Computed values

We ran LAK on r2SCAN geometries on an O atom (bonded to 1 In, 1 Ga and 1 Zn; 3.10 Å from the defect) at an O vacancy (charge +2; the missing O was bonded to 2 In and 1 Zn; nearest metals In at 1.9 Å, In at 2.3 Å, Zn at 2.4 Å, Ga at 3.4 Å and Ga at 3.5 Å) in amorphous InGaZnO4 (remark: such values missed their lab check; a learned potential made the glass; includes a lasting rearrangement of the glass) and found that its quadrupole coupling C_Q of ¹⁷O is 4.99 MHz.